Simulation summary

Within DFT-r2SCAN, LuBi (lutetium bismuthide) in Pm3̄m is found to have a volume per atom of 27.8 A^3/atom.

Within DFT-r2SCAN, BeB₂O₄ in Cc is found to have a volume per atom of 7.1 A^3/atom.

RbSrPd4Tl2 in C2/c was studied in DFT-r2SCAN, where its volume per atom equals 26.5 A^3/atom.

Within DFT-r2SCAN, KGeRuO₅ in C2/c is found to have a volume per atom of 12.9 A^3/atom.

Ni2SnSb3As2 in P-1 was studied in DFT-r2SCAN, where its volume per atom equals 21.9 A^3/atom.

ThCo₃ in R3̄m was studied in DFT-r2SCAN, where its volume per atom equals 15.1 A^3/atom.

Within r2SCAN+U, Ra₃CoO₅ in R3c is found to have a volume per atom of 19.4 A^3/atom.

Within DFT-PBE, NaTaH6 in P-6m2 is found to have a volume per atom of 10.2 A^3/atom.